{"compound": "wurtzite CoO(0001) with 5.7 bridging OH per nm² (a model of cobalt's native oxide)", "system": "reaction [C4H9O3P]* + Ru(tmm)(CO)3 → [C4H9O3P]Ru(tmm)(CO)2* + CO (Ru(tmm)(CO)3 = tricarbonyl(trimethylenemethane)ruthenium) at a full inhibitor layer of butylphosphonic acid (bound by BuPO3H2 → PC4H10O3* + H*; 2.8 per nm²), less one molecule per cell,, 1.40 nm² cell", "method": "HSE06-D3(BJ)//r2SCAN+rVV10", "remark": "not checked against measurements; an unconfirmed saddle", "transition-state energy relative to the separated reactants [eV]": 1.05, "reaction barrier from the adsorbed state [eV]": 2.04}
{"compound": "bare NiAl(110) surface", "system": "reaction Ru(dmbd)(CO)3 → Ru(dmbd)(CO)2* + CO* (Ru(dmbd)(CO)3 = tricarbonyl(2,3-dimethylbutadiene)ruthenium), 0.92 nm² cell", "method": "rev-vdW-DF2//r2SCAN+rVV10", "remark": "not checked against measurements", "ΔE_rxn (separated reactants → adsorbed products, surface annealed) [eV]": -2.04}